Computed values

Calculations on La₂Rh₄PdGe₃ (space group P4̄m2, No. 115) with r²SCAN yield a plasma energy ħω_p of 3.06 eV, a r.m.s. Fermi speed of 3.86 ×10⁵ m/s, a ρ·λ of 21.0 ×10⁻¹⁶ Ω m², a ħω_p,min of 2.00 eV, a largest intraband plasma frequency of 3.47 eV and a ρλ product along the best axis of 16.6 ×10⁻¹⁶ Ω m².
With r²SCAN, we obtain for YCr₂Si₂ (space group I4/mmm, No. 139) a plasma energy ħω_p of 3.10 eV, a r.m.s. Fermi speed of 3.67 ×10⁵ m/s, a ρ·λ of 20.7 ×10⁻¹⁶ Ω m², a ħω_p,min of 2.64 eV, a largest intraband plasma frequency of 3.30 eV and a ρλ product along the best axis of 18.9 ×10⁻¹⁶ Ω m².
With r²SCAN, we obtain for Fe₅Co₆Ga (space group Immm, No. 71) a plasma energy ħω_p of 5.82 eV, a r.m.s. Fermi speed of 9.10 ×10⁵ m/s, a ρ·λ of 14.3 ×10⁻¹⁶ Ω m², a ħω_p,min of 5.70 eV, a largest intraband plasma frequency of 5.92 eV and a ρλ product along the best axis of 13.6 ×10⁻¹⁶ Ω m².
With r²SCAN, we obtain for BaIr₂PdGa₄ (space group R3̄m, No. 166) a plasma energy ħω_p of 4.63 eV, a r.m.s. Fermi speed of 7.02 ×10⁵ m/s, a ρ·λ of 18.1 ×10⁻¹⁶ Ω m², a ħω_p,min of 1.91 eV, a largest intraband plasma frequency of 5.51 eV and a ρλ product along the best axis of 13.4 ×10⁻¹⁶ Ω m².
With r²SCAN, we obtain for ullmannite-type PdSbS (space group P213) a plasma energy ħω_p of 2.44 eV, a r.m.s. Fermi speed of 3.61 ×10⁵ m/s and a ρ·λ of 34.0 ×10⁻¹⁶ Ω m².
With r²SCAN, we obtain for Y₆ZnAl₅ (space group Cmmm, No. 65) a plasma energy ħω_p of 3.32 eV, a r.m.s. Fermi speed of 5.26 ×10⁵ m/s, a ρ·λ of 25.0 ×10⁻¹⁶ Ω m², a ħω_p,min of 3.08 eV, a largest intraband plasma frequency of 3.48 eV and a ρλ product along the best axis of 23.6 ×10⁻¹⁶ Ω m².
Calculations on YPtGa₂ (space group Cmcm, No. 63) with r²SCAN yield a plasma energy ħω_p of 4.36 eV, a r.m.s. Fermi speed of 6.21 ×10⁵ m/s, a ρ·λ of 17.0 ×10⁻¹⁶ Ω m², a ħω_p,min of 3.87 eV, a largest intraband plasma frequency of 5.02 eV and a ρλ product along the best axis of 12.7 ×10⁻¹⁶ Ω m².
Calculations on Ca₈Ag₂Ga (space group Cm, No. 8) with r²SCAN yield a plasma energy ħω_p of 1.90 eV, a r.m.s. Fermi speed of 2.81 ×10⁵ m/s, a ρ·λ of 41.5 ×10⁻¹⁶ Ω m², a ħω_p,min of 1.72 eV, a largest intraband plasma frequency of 2.08 eV and a ρλ product along the best axis of 34.0 ×10⁻¹⁶ Ω m².